detailed balance with unit sticking on RPBE//rev-vdW-DF2 gives adsorbed Zn(C2H5)F on Ru(0001) (remark: the same calculation in rev-vdW-DF2 missed its lab check on binding energies) a log10 k_des(200 °C) in s⁻¹ of 11.3, a log10 k_des(300 °C) in s⁻¹ of 12.1 and a log10 k_des(400 °C) in s⁻¹ of 12.6.
r2SCAN on r2SCAN+rVV10 geometries gives intact adsorbed HfCl4 on amorphous SiO2 surface with OH at an areal density of 4.1 nm⁻² (surface coverage 0.69 nm⁻²) (remark: one small patch, and a learned potential made the glass; the surface is metastable, as it has a lower form) an adsorbate-induced vacuum level shift relative to the adsorbate-free surface of 0.83 eV.
DFT-LDA gives wurtzite AlN with Be on 2.08% of the cation sites and O on 2.08% of the anion sites (cell and ions relaxed to zero stress, one Al47BeN47O SQS cell, single ferroelectric domain) (remark: the same calculation in r2SCAN+rVV10 missed its lab check) a piezoelectric strain coefficient d33 of 6.0 pm/V, a piezoelectric strain coefficient d31 of -2.4 pm/V, a piezoelectric strain coefficient d15 of -3.0 pm/V and a d33,f of a substrate-clamped film along the c axis of 4.52 pm/V.
r2SCAN meta-GGA gives Os replacing Ga in GaN (gallium(III) nitride) (net spin moment: 1 μB for charge +2, 0 μB for charge +1) (remark: such values missed their lab check) an emission FWHM at 0 K for electron capture in charge state +2 of 0.38 eV.
harmonic transition-state theory on RPBE//rev-vdW-DF2 predicts that CH3C(O)CHC(CH2)O* + H* formation from acetylacetonate (acac*) on Al/Ir-terminated IrAl(110) (acac: acetylacetonate) has a log10 k_fwd (s⁻¹) at 200 °C of 7.5, a log10 k_fwd (s⁻¹) at 300 °C of 8.5, a log10 k_fwd (s⁻¹) at 400 °C of 9.2 and a log10 of the reverse rate constant in s⁻¹ at 300 °C, per site at unit coverages of 3.8.
r2SCAN with spin–orbit coupling predicts that CaPdPb intermetallic (#189) (r2SCAN-optimized geometry) has a ⟨v_F⟩ of 5.26 ×10⁵ m/s.
r2SCAN+rVV10//rev-vdW-DF2 predicts that the reaction NH3* → NH2* + H* on Mo(110) precovered with 1.7 C6H6 per nm² (1.75 nm² cell) (remark: the same calculation in rev-vdW-DF2 missed its lab check on clean surfaces' barriers; the clean surface's cell may differ in width) has a transition-state destabilisation relative to the clean surface, both energies referenced to the gas (positive = less stable) of 0.18 eV.
r2SCAN+rVV10 predicts that Ce-doped tetragonal HfO2 (P42/nmc) with 12.5% of the cation sites substituted (Hf28Ce4O64 SQS supercell, one configuration, matched to the polar phase's (111) plane at 0% biaxial strain, own lowest-energy orientation) (remark: the tetragonal cell is distorted, and is tetragonal only on average) has an average Bader charge of Ce of 2.41 e, an average Bader charge of Hf of 2.73 e and an average Bader charge of O of -1.35 e.